* NiMnTeS (space group R3m): r2SCAN+rVV10 (remark: metallic, and in good metals electrons carry most of the heat) Pugh ratio (K/G) 3.49, longitudinal speed of sound 3.05 km/s, v_t 1.39 km/s, average sound velocity 1.57 km/s, Debye temperature T_D 170 K, glass limit of κ_lat 0.43 W/m·K
* BaSrRh2N2 (space group P-4m2): DFT (r2SCAN) (remark: metallic, and in good metals electrons carry most of the heat) Pugh ratio (K/G) 2.24, longitudinal speed of sound 5.03 km/s, v_t 2.66 km/s, average sound velocity 2.97 km/s, Debye temperature T_D 329 K, glass limit of κ_lat 0.80 W/m·K
* KH2PO2 (space group C2/c): DFT (r2SCAN) Pugh ratio (K/G) 2.14, longitudinal speed of sound 3.83 km/s, v_t 2.06 km/s, average sound velocity 2.30 km/s, Debye temperature T_D 283 K, glass limit of κ_lat 0.76 W/m·K
* CoAl2Si2 (space group C2/m): DFT (r2SCAN) (remark: metallic, and in good metals electrons carry most of the heat) Pugh ratio (K/G) 2.07, longitudinal speed of sound 7.42 km/s, v_t 4.03 km/s, average sound velocity 4.49 km/s, Debye temperature T_D 556 K, glass limit of κ_lat 1.5 W/m·K
* V2WCr (space group Immm): DFT (r2SCAN) (remark: metallic, and in good metals electrons carry most of the heat) Pugh ratio (K/G) 4.25, longitudinal speed of sound 5.54 km/s, v_t 2.34 km/s, average sound velocity 2.65 km/s, Debye temperature T_D 333 K, glass limit of κ_lat 1.0 W/m·K
* Cs3UCl6 (space group P2_1/c): r2SCAN+U Pugh ratio (K/G) 3.27, longitudinal speed of sound 2.34 km/s, v_t 1.09 km/s, average sound velocity 1.23 km/s, Debye temperature T_D 106 K, glass limit of κ_lat 0.21 W/m·K
* Mo3Ni3C (space group Fd-3m): DFT (r2SCAN) (remark: metallic, and in good metals electrons carry most of the heat) Pugh ratio (K/G) 2.34, longitudinal speed of sound 6.85 km/s, v_t 3.57 km/s, average sound velocity 4.00 km/s, Debye temperature T_D 522 K, glass limit of κ_lat 1.5 W/m·K
* C14H20Cl4N2O4U (space group P-1): r2SCAN+rVV10 Pugh ratio (K/G) 2.45, longitudinal speed of sound 3.23 km/s, v_t 1.66 km/s, average sound velocity 1.86 km/s, Debye temperature T_D 250 K, glass limit of κ_lat 0.74 W/m·K
* hexagonal Gd2O2S (space group P-3m1): DFT (r2SCAN) Pugh ratio (K/G) 1.84, longitudinal speed of sound 5.33 km/s, v_t 2.99 km/s, average sound velocity 3.33 km/s, Debye temperature T_D 385 K, glass limit of κ_lat 0.95 W/m·K
* Sr7Au5 (space group C2/m): DFT (r2SCAN) (remark: metallic, and in good metals electrons carry most of the heat) Pugh ratio (K/G) 2.42, longitudinal speed of sound 2.72 km/s, v_t 1.40 km/s, average sound velocity 1.57 km/s, Debye temperature T_D 143 K, glass limit of κ_lat 0.29 W/m·K
* Ca5RhPd4 (space group P4/mmm): DFT (r2SCAN) (remark: metallic, and in good metals electrons carry most of the heat) Pugh ratio (K/G) 2.70, longitudinal speed of sound 4.09 km/s, v_t 2.04 km/s, average sound velocity 2.29 km/s, Debye temperature T_D 247 K, glass limit of κ_lat 0.60 W/m·K
* Co3Si (space group P6_3/mmc): DFT (r2SCAN) (remark: metallic, and in good metals electrons carry most of the heat) Pugh ratio (K/G) 2.77, longitudinal speed of sound 6.32 km/s, v_t 3.12 km/s, average sound velocity 3.50 km/s, Debye temperature T_D 475 K, glass limit of κ_lat 1.4 W/m·K
* FeCoRh2 (space group P4/mmm): DFT (r2SCAN) (remark: metallic, and in good metals electrons carry most of the heat) Pugh ratio (K/G) 2.31, longitudinal speed of sound 5.80 km/s, v_t 3.04 km/s, average sound velocity 3.40 km/s, Debye temperature T_D 428 K, glass limit of κ_lat 1.2 W/m·K
* Zn3B7O13Cl (space group R3c): DFT (r2SCAN) Pugh ratio (K/G) 1.57, longitudinal speed of sound 8.49 km/s, v_t 4.98 km/s, average sound velocity 5.52 km/s, Debye temperature T_D 784 K, glass limit of κ_lat 2.3 W/m·K
* Ca2Pd3GaSi4 (space group P-4m2): DFT (r2SCAN) (remark: metallic, and in good metals electrons carry most of the heat) Pugh ratio (K/G) 2.92, longitudinal speed of sound 5.33 km/s, v_t 2.59 km/s, average sound velocity 2.91 km/s, Debye temperature T_D 333 K, glass limit of κ_lat 0.87 W/m·K
* AuV2O6 (space group P-1): r2SCAN+U Pugh ratio (K/G) 2.12, longitudinal speed of sound 3.62 km/s, v_t 1.95 km/s, average sound velocity 2.17 km/s, Debye temperature T_D 271 K, glass limit of κ_lat 0.73 W/m·K
* SiP2O7 (space group P2_1/c): DFT (r2SCAN) Pugh ratio (K/G) 1.53, longitudinal speed of sound 9.93 km/s, v_t 5.87 km/s, average sound velocity 6.50 km/s, Debye temperature T_D 917 K, glass limit of κ_lat 2.7 W/m·K
* Hf5Co4Pd (space group P4/mmm): DFT (r2SCAN) (remark: metallic, and in good metals electrons carry most of the heat) Pugh ratio (K/G) 2.24, longitudinal speed of sound 4.39 km/s, v_t 2.32 km/s, average sound velocity 2.60 km/s, Debye temperature T_D 305 K, glass limit of κ_lat 0.78 W/m·K
* ZrTiFe (space group Imma): DFT (r2SCAN) (remark: metallic, and in good metals electrons carry most of the heat) Pugh ratio (K/G) 2.24, longitudinal speed of sound 5.21 km/s, v_t 2.76 km/s, average sound velocity 3.08 km/s, Debye temperature T_D 358 K, glass limit of κ_lat 0.91 W/m·K
* LaZnGa (space group P63mc): DFT (r2SCAN) (remark: metallic, and in good metals electrons carry most of the heat) Pugh ratio (K/G) 1.51, longitudinal speed of sound 4.35 km/s, v_t 2.58 km/s, average sound velocity 2.85 km/s, Debye temperature T_D 298 K, glass limit of κ_lat 0.65 W/m·K
* AgGa6 (space group P4/mmm): DFT (r2SCAN) (remark: metallic, and in good metals electrons carry most of the heat) Pugh ratio (K/G) 4.31, longitudinal speed of sound 3.51 km/s, v_t 1.48 km/s, average sound velocity 1.67 km/s, Debye temperature T_D 189 K, glass limit of κ_lat 0.52 W/m·K
* Y4Ag (space group I4/mmm): DFT (r2SCAN) (remark: metallic, and in good metals electrons carry most of the heat) Pugh ratio (K/G) 1.76, longitudinal speed of sound 3.96 km/s, v_t 2.25 km/s, average sound velocity 2.50 km/s, Debye temperature T_D 241 K, glass limit of κ_lat 0.49 W/m·K
* SrPdGe (space group P2_1/c): DFT (r2SCAN) (remark: metallic, and in good metals electrons carry most of the heat) Pugh ratio (K/G) 2.22, longitudinal speed of sound 3.66 km/s, v_t 1.94 km/s, average sound velocity 2.17 km/s, Debye temperature T_D 225 K, glass limit of κ_lat 0.51 W/m·K
* SrMgRhZn2 (space group P4/mmm): DFT (r2SCAN) (remark: metallic, and in good metals electrons carry most of the heat) Pugh ratio (K/G) 3.50, longitudinal speed of sound 4.14 km/s, v_t 1.88 km/s, average sound velocity 2.12 km/s, Debye temperature T_D 222 K, glass limit of κ_lat 0.54 W/m·K